Calculated properties

outward diffusion of P at the Si-terminated NbSi2(10-12) surface, 1.0 P atoms/nm², from its most stable site up to 2.15 Å deep to that on the surface by BEEF-vdW + harmonic transition-state theory on rescaled rev-vdW-DF2 geometries and vibrations (remark: not checked against measurements; a host atom moved far off its site; metastable, as a structure with a displaced host atom lies over 1 eV lower; the saddle leads to a state with a displaced host atom; almost no barrier, so only a formal rate) => log10 of the rate constant in s⁻¹ (200 °C) 12.5, log10 of the rate constant in s⁻¹ (300 °C) 12.5, log10 of the rate constant in s⁻¹ (400 °C) 12.6
outward hopping of C at the Al termination of Al₃Ti(110), absorbed C (up to 2.15 Å deep) to adsorbed, each in its lowest-energy site, 1.4 atoms/nm² by rev-vdW-DF2 + harmonic transition-state theory (remark: not checked against measurements) => log10 of the rate constant in s⁻¹ (200 °C) -3.2, log10 of the rate constant in s⁻¹ (300 °C) -0.3, log10 of the rate constant in s⁻¹ (400 °C) 1.7
Cl in-diffusion at γ-TiAl(110) with Al termination, indices of the four-atom cell, 1.5 Cl atoms/nm², from its most stable site up to 2.15 Å deep to that 2.15 to 5 Å deep by RPBE + harmonic transition-state theory on rescaled rev-vdW-DF2 geometries and vibrations (remark: not checked against measurements; metastable, as a structure with a displaced host atom lies lower; a lower minimum on the outer side makes the barrier from there higher; the saddle leads to a state with a displaced host atom) => log10 of the rate constant in s⁻¹ (200 °C) -6.8, log10 of the rate constant in s⁻¹ (300 °C) -3.3, log10 of the rate constant in s⁻¹ (400 °C) -0.8
inward diffusion of H at the Ru(10-11) surface, 1.5 H atoms/nm², from its most stable site up to 2.15 Å deep to that 2.15 to 4.3 Å deep, no tunneling by BEEF-vdW + harmonic transition-state theory on rescaled rev-vdW-DF2 geometries and vibrations (remark: the same calculation in rev-vdW-DF2 missed its lab check) => log10 of the rate constant in s⁻¹ (200 °C) 8.4, log10 of the rate constant in s⁻¹ (300 °C) 9.2, log10 of the rate constant in s⁻¹ (400 °C) 9.8
organosilicate glass (SiCOH) with CH2 as a quarter of its bridges (modelled as Si32C16O48H32), reaction Si-C + H2S → Si-SH + H-C of one molecule with one Si-C bond, at one 1.9 Å bond picked for a low product, with the attacked Si bonded to 1 O and 3 C, and the leaving C to 2 H and 2 Si at angles of 108°, 109° and 117° to the bond by transition-state theory on r2SCAN+rVV10 (remark: not checked against measurements; the glass is a bond-switching model; may be several orders of magnitude too high; no tunnelling or back reaction) => log10 of the rate constant in s⁻¹ (once the molecule is beside the bond, 25 °C) -30.5, log10 of the rate per bond in s⁻¹ (in equilibrium with the gas at 1 bar, 25 °C) -37.5
inward diffusion of N at the stepped Ir(211) surface, the most weakly bound atom of an adsorbed layer of 9.6 N atoms/nm² (7 per cell), with the others left on the surface, from its most stable site up to 2.15 Å deep to that 2.15 to 4.3 Å deep by rev-vdW-DF2 + harmonic transition-state theory (remark: not checked against measurements) => log10 of the rate constant in s⁻¹ (200 °C) -6.3, log10 of the rate constant in s⁻¹ (300 °C) -2.9, log10 of the rate constant in s⁻¹ (400 °C) -0.5
hydrogenated amorphous SiCN with 21 atomic percent hydrogen (simulated as Si₄₆N₃₂C₂₆H₂₈), reaction Si-H + H2 → Si-H + H2 of one molecule with one Si-H bond, one site selected for low TS energy, d(Si–H) = 1.47 Å, attacked Si with 1 H, 2 N and 1 C neighbors, leaving H with 1 Si by transition-state theory on r2SCAN+rVV10 (remark: not checked against measurements; the glass is a bond-switching model; this glass's gap and easiest reactions may be those of defects; may be several orders of magnitude too high; the highest of 2 saddles; the H passes by way of another atom; no tunnelling or back reaction) => log10 of the rate constant in s⁻¹ (once the molecule is beside the bond, 25 °C) -8.6, log10 of the rate per bond in s⁻¹ (in equilibrium with the gas at 1 bar, 25 °C) -31.6
F diffusion into the Al-terminated NiAl(100) surface, weakest-bound atom of a 4.5 atoms/nm² F adlayer (3 per supercell), from its preferred adsorption site to its preferred subsurface site in the top 2.15 Å, others still adsorbed by BEEF-vdW + harmonic transition-state theory on rescaled rev-vdW-DF2 geometries and vibrations (remark: not checked against measurements; metastable, as a structure with another adatom moved lies lower; the saddle leads to a state with another adatom moved) => log10 of the rate constant in s⁻¹ (200 °C) -35.6, log10 of the rate constant in s⁻¹ (300 °C) -27.2, log10 of the rate constant in s⁻¹ (400 °C) -21.2
SnO₂ in the amorphous state, reaction Sn-O + H2O → Sn-OH + H-O of one molecule with one Sn-O bond, single site chosen for a low-energy product: bond length 1.97 Å, Sn under attack with 5 O neighbors, departing O with 2 Sn neighbors and a bond angle of 142° by transition-state theory on r2SCAN+rVV10 (remark: not checked against measurements; a learned potential made the glass; other bonds change too; the search is unsure in glasses with a metal; the attacked bond doesn't fully break; no tunnelling or back reaction) => log10 of the rate constant in s⁻¹ (once the molecule is beside the bond, 400 °C) 10.3, log10 of the rate per bond in s⁻¹ (in equilibrium with the gas at 1 bar, 400 °C) 7.3, log10 of the rate constant in s⁻¹ (once the molecule is beside the bond, 900 °C) 11.4, log10 of the rate per bond in s⁻¹ (in equilibrium with the gas at 1 bar, 900 °C) 6.1
nitrogen diffusion toward the stepped Rh(211) surface from below, N areal density 1.4 nm⁻², from the energetically preferred site 2.15–4.3 Å below the surface to that in the top 2.15 Å by r2SCAN+rVV10 + harmonic transition-state theory on rescaled rev-vdW-DF2 geometries and vibrations (remark: the same calculation in rev-vdW-DF2 missed its lab check; the slab may have a lower magnetic state) => log10 of the rate constant in s⁻¹ (200 °C) 0.1, log10 of the rate constant in s⁻¹ (300 °C) 2.3, log10 of the rate constant in s⁻¹ (400 °C) 3.9
inward H transport at the spin-polarized, ferromagnetic Co(0001) surface, most weakly bound H of a 14.7 atoms/nm² adlayer (7 per cell), others left on the surface, from its most stable surface site to the most stable site up to 2.15 Å deep, no tunneling by rev-vdW-DF2 + harmonic transition-state theory (remark: not checked against measurements; the saddle leads to a state with another adatom moved) => log10 of the rate constant in s⁻¹ (200 °C) 4.3, log10 of the rate constant in s⁻¹ (300 °C) 5.8, log10 of the rate constant in s⁻¹ (400 °C) 6.9
inward diffusion of O at the Mo/Si-terminated tetragonal MoSi2(110) surface, 1.9 O atoms/nm², from its most stable site on the surface to that up to 2.15 Å deep by BEEF-vdW + harmonic transition-state theory on rescaled rev-vdW-DF2 geometries and vibrations (remark: not checked against measurements) => log10 of the rate constant in s⁻¹ (200 °C) -11.8, log10 of the rate constant in s⁻¹ (300 °C) -7.4, log10 of the rate constant in s⁻¹ (400 °C) -4.3
nitrogen ingress at the Si/Ti-terminated (210) face of TiSi, axes b < c < a, the most weakly bound atom of an adsorbed layer of 5.1 N atoms/nm² (5 per cell), with the others left on the surface, from its most stable site up to 2.15 Å deep to that 2.15 to 4.3 Å deep by r2SCAN+rVV10 + harmonic transition-state theory on rescaled rev-vdW-DF2 geometries and vibrations (remark: not checked against measurements) => log10 of the rate constant in s⁻¹ (200 °C) -5.9, log10 of the rate constant in s⁻¹ (300 °C) -2.6, log10 of the rate constant in s⁻¹ (400 °C) -0.3
inward diffusion of oxygen at the Si-terminated (011) face of RhSi with the MnP structure, b<a<c axes, the most weakly bound of 4 adsorbed O atoms per cell (5.1 atoms/nm²), the others staying on the surface, from the minimum-energy site at the surface to the minimum-energy site in the 0–2.15 Å depth range by RPBE + harmonic transition-state theory on rescaled rev-vdW-DF2 geometries and vibrations (remark: not checked against measurements; metastable, as a structure with a displaced host atom lies lower; the saddle leads to a state with a displaced host atom) => log10 of the rate constant in s⁻¹ (200 °C) -6.2, log10 of the rate constant in s⁻¹ (300 °C) -2.9, log10 of the rate constant in s⁻¹ (400 °C) -0.5
fluorine in-diffusion at Nb(110), 1.6 F/nm², most stable site at depth ≤ 2.15 Å → most stable site at 2.15–4.3 Å depth by RPBE + harmonic transition-state theory on rescaled rev-vdW-DF2 geometries and vibrations (remark: not checked against measurements; a lower minimum on the outer side makes the barrier from there higher; almost no barrier, so only a formal rate) => log10 of the rate constant in s⁻¹ (200 °C) 12.7, log10 of the rate constant in s⁻¹ (300 °C) 12.7, log10 of the rate constant in s⁻¹ (400 °C) 12.7
inward diffusion of F at the Al/Co-terminated CoAl(110) surface, the most weakly bound atom of an adsorbed layer of 4.4 F atoms/nm² (3 per cell), with the others left on the surface, from its most stable site on the surface to that up to 2.15 Å deep by rev-vdW-DF2 + harmonic transition-state theory (remark: not checked against measurements) => log10 of the rate constant in s⁻¹ (200 °C) -34.8, log10 of the rate constant in s⁻¹ (300 °C) -26.5, log10 of the rate constant in s⁻¹ (400 °C) -20.7